{"formula": "H_i defect in amorphous In-Ga oxide, cation ratio In:Ga = 1:2", "case": "180-atom sample no. 6", "xc": "DD-PBE0", "remark": "a learned potential made the glass; not checked against measurements", "charge transition level ε(+1/-1) below the CBM using the lowest-energy site of each charge state (-1 state restricted to the hydride) [eV]": -0.17, "depth of the thermodynamic transition level ε(+1/-1) below the CBM, using the most stable site for each charge [eV]": 0.04}
{"formula": "oxygen interstitial (O_i) in a-In-Ga-Zn-O with In:Ga:Zn = 1:4:1", "case": "at a site where it rests at charge 0 as a peroxide ion, with O bonded to Ga at 2.06 Å, In at 2.26 Å, Zn at 2.29 Å, and O bonded to Ga at 1.97 Å, In at 2.17 Å", "xc": "r2SCAN meta-GGA", "remark": "a learned potential made the glass; not checked against measurements, and a related check on crystals missed; the RPA puts such levels lower in energy; one site in one model", "charge-state transition level (0/2-) under the CBM [eV]": 0.90}
{"formula": "interstitial H in amorphous In-Ga-Zn oxide (In:Ga:Zn = 2:1:2)", "case": "mean over samples", "xc": "r2SCAN meta-GGA", "remark": "a learned potential made the glass; not checked against measurements; the RPA puts such levels lower in energy", "charge transition level ε(+1/-1) below the CBM using the lowest-energy site of each charge state (-1 state restricted to the hydride) [eV]": -1.21}
{"formula": "F on O's site in amorphous In-Ga oxide (In:Ga = 1:5)", "case": "at an O site originally bonded to Ga at 1.84 Å, Ga at 1.87 Å, In at 2.09 Å", "xc": "HSE06 hybrid DFT", "remark": "a learned potential made the glass; not checked against measurements; one site in one model; includes a lasting rearrangement of the glass", "charge-state transition level (+/-) under the CBM [eV]": -0.33}